First-principles data

| Compound | Symmetry | Case | Functional | Remark | Surface energy [J/m²] | measured |
|---|---|---|---|---|---|---|
| Al3AuCo(11-20) | P3m1 | 6.1 Å thick layer | DFT-PBE | doubtful: it includes the strain energy of another functional's geometry | 1.52 | - |
| NiBaS2(100) | P4/nmm | 6.5 Å thick layer | rSCAN | doubtful: it includes the strain energy of another functional's geometry | 0.68 | - |
| Sc4YN5(100) | C2/m | 4.6 Å thick layer | DFT-PBE | doubtful: it includes the strain energy of another functional's geometry | 3.19 | - |
| anatase-type ZrO2(001) | - | 10.7 Å thick layer | DFT-PBEsol | - | 1.22 | ZrO2 (phase not stated): mean surface energy 0.6 J/m² |
| ordered Ga0.5Al0.5P(11-20) | R3m | 3.9 Å thick layer | DFT-PBE | - | 0.64 | - |
| Ni(110) | Fm-3m | 8.7 Å thick layer | MEAM (force field) | - | 2.18 | Ni (Fm-3m): mean surface energy 1.94 J/m² (at melting point, in vacuum, zero creep) |
| Zr2IrAuSn2 | R3m | (11-20) surface, 4.5 Å film | MACE-MPA-0 (machine-learned potential) | - | 1.31 | - |
| K2PtC2 | P-3m1 | (11-20) surface, 10.2 Å film | PET-OMat-S (machine-learned potential) | - | 0.30 | - |
| Ga2NAs(11-20) | P3m1 | 3.6 Å thick layer | PET-OMat-S (machine-learned potential) | - | 0.01 | - |
| ordered W0.6Mo0.4(001) | C2/m | 14.9 Å thick layer | EAM (force field) | - | 2.54 | - |
| ordered Sc0.5In0.5N(010) | C2/m | 8.2 Å thick layer | DFT-PBE | - | 2.02 | - |
| Sn2Ni3Sb2(001) | C2/m | 15.5 Å thick layer | PET-OMat-S (machine-learned potential) | - | 0.63 | - |
| L12 PtCu3(111) | - | 10.6 Å thick layer | DFT-PBEsol | - | 1.74 | - |
| alpha-Fe(110) | - | 9.8 Å thick layer | DFT-PBEsol | - | 2.91 | Fe (bcc, Im-3m): mean surface energy 2.1 J/m² |
| Te8Se | C2 | (100) surface, 14.8 Å film | DFT (LDA) | doubtful: it includes the strain energy of another functional's geometry | 0.29 | - |
| SrH2(311) | Fm-3m | 10.6 Å thick layer | PBE+D4 | - | 0.92 | - |